Calculated properties

SrGaB2S5O (P1) | PBEsol | E_f: -0.97 eV/atom
monoclinic MgO4Sr (C2, #5) | r2SCAN | E_f: -1.82 eV/atom
orthorhombic GeInLu2 (Amm2, #38) | r2SCAN | E_f: -0.67 eV/atom
Be3Mn3Se4Te2 (P3m1) | HSE06 (remark: not the ground state; doubtful: it includes the strain energy of another functional's geometry) | E_f: -0.70 eV/atom
KGaGeBrCl5 (P1) | LDA (remark: doubtful: it relaxed to a cell whose proportions differ from the given one's by over 8%) | E_f: -1.35 eV/atom
Sn2S2SeTe (P3m1) | r²SCAN+rVV10 | E_f: -0.38 eV/atom
monoclinic PSbSiZn (Cc, #9) | PBEsol | E_f: -0.10 eV/atom
orthorhombic Cu6S4Se4SnTe (Imm2, #44) | r²SCAN+rVV10 | E_f: -0.18 eV/atom
trigonal HfNSc (P3m1, #156) | HSE06 | E_f: -1.29 eV/atom
tetragonal In3NaSb2Te2 (P-4m2, #115) | r2SCAN | E_f: -0.48 eV/atom
monoclinic Ge2Mo3Si4 (C2, #5) | r2SCAN | E_f: -0.28 eV/atom
orthorhombic Cd3SeTe2 (Cmc21, #36) | r2SCAN | E_f: -0.63 eV/atom